Calculated properties

According to r2SCAN+rVV10, the reaction O-AlEt2* + H2O → O-AlEt(OH)* + C2H6 (co-reactant's ligand exchange; following O-H* + AlEt3 → O-AlEt2* + C2H6; the grafted Al is bonded to one O and one OH of the surface) on non-crystalline Ta2O5 with 4.7 surface OH per nm² (1.27 nm² supercell) (remark: not checked against measurements; one patch of a glass that a learned potential made) has an adsorption energy before reaction, E(adsorbed) − E(separated) of -0.91 eV, a reaction energy from separated reactants to separated products of -1.49 eV, a reaction energy to the adsorbed product state, referenced to the separated reactants, before desorption of -1.88 eV and a desorption energy of the volatile product of 0.39 eV.
According to HSE06 on r2SCAN geometries, an O atom (bonded to 3 Ga; 2.91 Å from the defect) at an O vacancy holding one H (charge -1; as H on metal; the missing O was bonded to 3 Ga; nearest metals Ga at 1.4 Å, Ga at 1.5 Å, Ga at 2.6 Å, Ga at 2.8 Å and Ga at 3.4 Å) in amorphous Ga2O3 (a-Ga2O3) (remark: such values missed their lab check; a learned potential made the glass; the structure isn't a minimum in HSE06; metals trap two of the electrons) has a ¹⁷O C_Q of 5.93 MHz.
According to r2SCAN+rVV10//rev-vdW-DF2, H loss from Si3H8* to form SiH3SiHSiH3* and H* on the Si-terminated (111) facet of C54-type TiSi2 already bearing 5.9 I adatoms per nm² (supercell area of 1.36 nm²) (remark: the same calculation in rev-vdW-DF2 missed its lab check on clean surfaces' barriers; the surface itself rearranges; the layer rearranges into a higher form than its reference, and a lower one may exist; the layer has a lower arrangement that the search missed) has a reverse activation energy relative to the separately adsorbed products of 1.13 eV.
According to RPBE//rev-vdW-DF2, the reaction CH3CH2OH* → CH2CH2OH* + H* on Mo(110) precovered with 2.7 CH2CHCH2 per nm² (1.12 nm² cell) (remark: any barrier to entering the layer is left out) has a saddle-point energy with respect to the gaseous reactant of 1.18 eV.
At the HSE06 on r2SCAN geometries level, an O atom (bonded to 1 Ga and 2 Zn; 3.76 Å from the defect) at an O vacancy holding one H (charge +1; as H on metal; the missing O was bonded to 1 Ga and 2 Zn; nearest metals Ga at 1.7 Å, Zn at 1.9 Å, Zn at 3.3 Å, Zn at 3.3 Å and Ga at 3.3 Å) in amorphous Ga-Zn mixed oxide with a molar Ga-to-Zn ratio of 1:2 (remark: such values missed their lab check; a learned potential made the glass) shows a ¹⁷O C_Q of 5.14 MHz.
At the rev-vdW-DF2 level, AlCl3* → AlCl2* + Cl* on Al/Ni-terminated NiAl(110) with 3.2 preadsorbed CH2CHCH2 per nm² (supercell area of 0.94 nm²) (remark: this method missed its lab check on clean surfaces' barriers; the surface itself rearranges; any barrier to entering the layer is left out) shows a saddle-point energy with respect to the gaseous reactant of -1.35 eV.
According to r2SCAN on HSE06 geometries, gallium replacing aluminum neighboring lithium replacing aluminum (Ga_Al–Li_Al) in AlN (charge +1, spin 3/2, about Cs symmetry, nucleus: N with 3 Al at 1.89 to 1.92 Å and 1 Li at 2.09 Å, with the most spin, mean of 2 alike) has a ¹⁴N quadrupole coupling constant e²qQ/h of 4.90 MHz and a N↑ − N↓ in the atom's Voronoi cell of 0.665 electrons.
At the rev-vdW-DF2 level, the band of the Si-O stretch of O bonded to Hf and Si (mixed with the Hf-O stretch of O bonded to Hf and Si; one mode per cell) at the reacting site after the step O-H* + HfCp(NMe2)3 → O-Hf(C5H5)(NMe2)2* + HNMe2 on alpha-cristobalite SiO2 (101) surface carrying 4.9 × 10¹⁴ single silanols/cm² (1.6 nm² surface cell) (remark: the product may have lower forms) shows an avg. bond length (stretching bonds) of 1.611 Å.